Simulation summary

Within PBEsol, Sc₃BiO₄Se₂ (space group Amm2) is found to have a density of 6.064 g/cm³, a nearest-neighbor distance averaged over all atoms of 2.285 Å, an a-axis lattice constant of 5.187 Å, a cell length b of 5.183 Å, a c-axis length of 11.53 Å and a mean nearest-neighbour (NN) distance of bismuth for a coordination number of 4 of 2.303 Å.
The neutral N self-interstitial in InGa₄AlN₆ (indium gallium aluminum nitride) (space group Cm) (cell size N_atoms = 36) was studied in r2SCAN, where its calculated largest energy gap near the Fermi level equals 0.486 eV and its calculated electronic gap between occupied and empty levels equals 0.486 eV.
Ag4TiS4 (space group I-42m) was studied in PBEsol, where its lowest zone-centre optic mode frequency (negative when imaginary) equals 16.63 cm⁻¹, its direction-averaged optical dielectric constant equals 8.193 and its isotropically averaged refractive index n(λ → ∞) equals 2.862.
TiTaSi₂ (titanium tantalum silicide) (space group P6̄m2) was studied in PBEsol, where its elastic stiffness constant C13 equals 126.5 GPa, its elastic stiffness constant C33 equals 353.1 GPa, its elastic stiffness constant C44 equals 124.2 GPa, its Poisson's ratio (Voigt–Reuss–Hill average) equals 0.327, its polycrystalline longitudinal sound velocity equals 5.759 km s⁻¹ and its aggregate shear-wave velocity V_S equals 2.918 km s⁻¹.
3R-NbS2 (space group R3m) was studied in PBE+D3(BJ), where its a-axis lattice constant equals 3.299 Å, its c-axis length equals 17.64 Å, its density equals 4.703 g/cm³, its nearest-neighbor distance averaged over all atoms equals 2.465 Å and its mean interlayer distance equals 5.881 Å. Measurements on it find a = 3.33, c = 17.81 Å (rhombohedral) and a density of 4.4 g/cm³ (rhombohedral, 298 K).
Within HSE06@PBE, the (112̄0) surface of InGaAlAs₃ (indium gallium aluminum arsenide) (space group P3m1) (film thickness 4.1 Å) is found to have a calculated E_g of 2.3 eV.
A sheet of GeSb₂Te₄ (space group R3m) (1L nanosheet) was studied in r2SCAN+rVV10 (remark: doubtful: it includes the strain energy of another functional's geometry), where its formation energy per atom equals 0.0 eV per atom.
C at the N position (site 3 of 5) in GaAl₂B₂N₅ (space group R3m) (20% C doping) was studied in PBEsol (remark: doubtful), where its cell spin magnetic moment equals 0.209 μ_B and its maximum local spin moment equals 0.099 μ_B.
ordered In₀.₇₅Ga₀.₂₅Se₀.₇₅S₀.₂₅ (space group Cm) was studied in rev-vdW-DF2, where its mean atomic volume equals 28 Å^3/atom.
Within WC, a neutral interstitial Cu atom in NaCl-type CaTe (supercell of 32 atoms, under tellurium-rich conditions) (remark: doubtful: it includes the strain energy of another functional's geometry) is found to have a defect formation energy of 1.5 eV.
ordered TiSi₀.₅Ge₀.₅ (space group C2/m) was studied in r2SCAN, where its density of electronic states g(E) within roughly 0.2 eV on either side of the Fermi level equals 0.517 states/eV per atom and its average electron speed at the Fermi level equals 3.598 10⁵ m/s.
Within MACE-MPA-0 (machine-learned potential), ordered Sc₀.₅In₀.₅N (space group R3̄m) is found to have a bulk modulus K of 158 GPa.